DFT results

DFT-r2SCAN run on tetragonal AlLi2LuO4 [I-42m, No. 121] finished: formation energy = -3.04 eV/atom
DFT-PBEsol run on monoclinic Ag4Au2NaRbS4 [C2/m, No. 12] finished: formation energy = -0.34 eV/atom
DFT-r2SCAN run on orthorhombic MoNZr [Pmn2_1, No. 31] finished: formation energy = -0.86 eV/atom
TPSS run on hexagonal HfNSc [P-6m2, No. 187] (remark: doubtful: it includes the strain energy of another functional's geometry) finished: formation energy = -1.29 eV/atom
MS0 run on tetragonal HfO8SiZr2 [I-42m, No. 121] finished: formation energy = -3.49 eV/atom
DFT-PBEsol run on Bi4TeSO12 [C222] finished: formation energy = -1.25 eV/atom
DFT-r2SCAN run on rhombohedral Ga2NiY [R-3m, No. 166] finished: formation energy = -0.64 eV/atom
DFT-PBEsol run on AuAlSe2 [P42/m] finished: formation energy = -0.49 eV/atom